Calculated properties

| compound | space group | functional | result |
|---|---|---|---|
| tetragonal Sr2Mg4Sn3Bi | No. 115 | r2SCAN | states at Fermi level with spin-orbit coupling 0.11 per eV per atom |
| tetragonal AgCuVO4 | No. 82 | r2SCAN | magnetic moment 0.0 μB per atom |
| V6MnGa | Pm-3 | r2SCAN | elastic constant (C11) 318 GPa; elastic constant (C12) 91.0 GPa; elastic constant (C44) 87.3 GPa |
| orthorhombic Y3ZnTe2 | No. 71 | r²SCAN+rVV10 | formation energy -1.2 eV per atom |